Compound  Space group  Theory  Energy of mixing from TiO2 and SnO2 in the P42/mnm structure [meV/atom]
TiSnO4  I4_1md  r2SCAN-L  41.27
TiSn3O8  Immm  rigid-ion Morse (force field)  6.825